DFT-r2SCAN gives the (001) surface of SrCa2LaNiFeNb2O12 [Cc] (remark: may be polar) a surface formation energy of 1.16 J/m^2. DFT-r2SCAN gives the (110) surface plane of YNb2O6 [Pnma] a surface formation energy of 1.15 J/m^2. r2SCAN+rVV10 predicts that the (01-15) surface plane of ZrNbMn4 [R3m] has a surface formation energy of 2.43 J/m^2. DFT-r2SCAN gives the (112) surface plane of TiMnCo4Ge2 [P4/mmm] a surface formation energy of 2.11 J/m^2. r2SCAN+rVV10 gives the (103) surface plane of ordered Cd0.5Zn0.5Te [I-42d] a surface formation energy of 0.54 J/m^2. DFT-r2SCAN gives the (221) surface plane of RbF [Pm-3m] a surface formation energy of 0.32 J/m^2. DFT (LDA) gives the (110) surface of Y12Fe5Pb [Immm] a surface formation energy of 1.16 J/m^2. DFT-r2SCAN predicts that the (82-1) surface plane of PrH3 [C2/m] has a surface formation energy of 0.78 J/m^2. DFT-r2SCAN gives the (01-12) surface plane of ZrNb2Fe5 [R3m] a surface formation energy of 2.52 J/m^2. r2SCAN+rVV10 gives the (130) surface plane of LaTaON2 perovskite [Imma] a surface formation energy of 1.82 J/m^2. DFT-r2SCAN gives the (120) surface plane of BiCoO3 [Pnma] (no spin) a surface formation energy of 1.27 J/m^2. DFT-r2SCAN gives the (130) surface of La2Fe3CoGe4 [C222] a surface formation energy of 1.24 J/m^2.